Calculated properties

With r2SCAN, we obtain for CsAgS3 (C2/c, no. 15) ((001) biaxial strain, ε = -1%) an electron effective mass m* of 0.50 m_0.
Calculations on CH7N7O4 (Pc, no. 7) with LAK (remark: doubtful) yield an electron effective mass m* of 5.76 m_0.
With vdW-DF3-opt2, we obtain for HgTeSe2 (C2/m, no. 12) (remark: doubtful: the gap is so narrow that the bands may be inverted) an electron effective mass m* of 0.20 m_0.
With HSE06, we obtain for ordered Al0.25In0.75N (Amm2, no. 38) an electron effective mass m* of 0.15 m_0.
Calculations on MgPb2ZnTe4 (Pmm2, no. 25) with PBEsol yield an electron effective mass m* of 0.28 m_0.
With AM05, we obtain for α-quartz GeO2 (P3121) an electron effective mass m* of 0.42 m_0.
Calculations on LiBrF6 (R-3m, no. 166) with r2SCAN yield an electron effective mass m* of 2.57 m_0.
With r2SCAN+D3(BJ), we obtain for AsSe2 (C2, no. 5) an electron effective mass m* of 1.29 m_0.